{"compound": "the gas-phase ligand exchange Ru(acac)2(CO)2 + SiH2Cl2 → Ru(acac)Cl(CO)2 + SiH2ClOC(CH3)(CHC(CH3)(O))", "system": "acac: acetylacetonate", "method": "PBE0-D3(BJ)//ωB97X-D3(BJ) (ωB97X-V for some structures)", "remark": "not checked against measurements", "Δ‡H at 298 K (singlet PES, referenced to separated reactants) [kJ/mol]": 81.0}
{"compound": "the gas-phase reaction ZrCl3(OtBu) → ZrCl3(OH) + Me2C=CH2", "method": "r2SCAN-D4//PBE0-D3(BJ)", "remark": "not checked against measurements", "enthalpy of activation at 298 K (one step) [kJ/mol]": 178.5}
{"compound": "gas-phase reaction SeH(OtBu) → SeH(OH) + Me2C=CH2", "method": "ωB97M-V//PBE0-D3(BJ)", "remark": "not checked against measurements", "enthalpy of activation at 298 K (one step) [kJ/mol]": 225.8, "Gibbs free energy of activation at 298 K and 1 bar (one step) [kJ/mol]": 221, "Gibbs free energy of activation at 500 K and 1 bar (one step) [kJ/mol]": 219, "Gibbs free energy of activation at 700 K and 1 bar (one step) [kJ/mol]": 217}
{"compound": "gas-phase oxidative addition Rh(C2H4)Cp + CH3CH2I → Rh(C2H4)(C2H5)CpI", "method": "ωB97M-V//ωB97X-D3(BJ)", "remark": "this method missed its lab check on activation energies; backside and radical paths weren't searched", "Δ‡H at 298 K (singlet PES, referenced to separated reactants) [kJ/mol]": 14.0}
{"compound": "gas-phase reaction Al(MeCp)Cl2 → AlHCl2 + cyclo[C(CH2)CHCHCHCH]", "method": "ωB97M(2)//PBE0-D3(BJ)", "remark": "the same calculation in ωB97M-V missed its lab check on main-group barriers; a bond opens before this saddle, over an unknown barrier", "activation enthalpy at 298 K (one step) [kJ/mol]": 217.5}
{"compound": "gas-phase reaction Ge(NMe2)4 + H2S → Ge(NMe2)3(SH) + HNMe2", "method": "ωB97M-V//PBE0-D3(BJ)", "remark": "not checked against measurements; the barrier from the reactants' complex may be much higher", "enthalpy of activation at 298 K (one step, relative to separated reactants) [kJ/mol]": 61.0, "single-step Gibbs energy of the transition state relative to separated reactants at 298 K and 1 bar [kJ/mol]": 111, "single-step Gibbs energy of the transition state relative to separated reactants at 500 K and 1 bar [kJ/mol]": 143, "single-step Gibbs energy of the transition state relative to separated reactants at 700 K and 1 bar [kJ/mol]": 175}
{"compound": "gas-phase reaction HfCl3(NiPr2) → HfHCl3 + iPrN=CMe2", "method": "ωB97M(2)//PBE0-D3(BJ)", "remark": "not checked against measurements; the saddle lies below the separated products", "enthalpy of activation at 298 K (one step) [kJ/mol]": 169.6}
{"compound": "gas-phase reaction Al(N(CH3)2)2(MeCp) → Al(cyclo[C(CH2)CHCHCHCH])(N(CH3)2) + HN(CH3)2", "method": "optB88-vdW//PBE0-D3(BJ)", "remark": "the same calculation in ωB97M-V missed its lab check on main-group barriers; the saddle lies below the separated products", "activation enthalpy at 298 K (one step) [kJ/mol]": 125.8}
{"compound": "gas-phase formation of WO(SiHCl2)Cl3 and HCl from WOCl4 and SiH2Cl2 by silylation", "method": "r2SCAN-D4//ωB97X-D3(BJ) (ωB97X-V for some structures)", "remark": "not checked against measurements", "Δ‡H at 298 K (singlet PES, referenced to separated reactants) [kJ/mol]": 129.6}
{"compound": "the gas-phase reaction CdEt2 → CdHEt + C2H4", "method": "ωB97M(2)//PBE0-D3(BJ)", "remark": "not checked against measurements", "enthalpy of activation at 298 K (one step) [kJ/mol]": 211.9}
{"compound": "the gas-phase reaction SbBr3 + HF → SbFBr2 + HBr", "method": "ωB97M(2)//PBE0-D3(BJ)", "remark": "not checked against measurements; the barrier from the reactants' complex may be much higher", "enthalpy of activation at 298 K (one step, relative to separated reactants) [kJ/mol]": 64.4}
{"compound": "the gas-phase reaction Si(NEt2)(OMe)3 → SiH(OMe)3 + EtN=CHMe", "method": "ωB97M-V//PBE0-D3(BJ)", "remark": "not checked against measurements", "enthalpy of activation at 298 K (one step) [kJ/mol]": 300.9, "Gibbs free energy of activation at 298 K and 1 bar (one step) [kJ/mol]": 308, "Gibbs free energy of activation at 500 K and 1 bar (one step) [kJ/mol]": 310, "Gibbs free energy of activation at 700 K and 1 bar (one step) [kJ/mol]": 312}